Calculated properties

r²SCAN run on lead gadolinium zirconium oxide (PbGd2ZrO7) (space group Imma, orthorhombic) finished: maximum local moment m_max = 6.88 μ_B, μ_0M_s = 0.00 T, lowest energy among non-FM spin configurations, referenced to FM = -2 meV per magnetic atom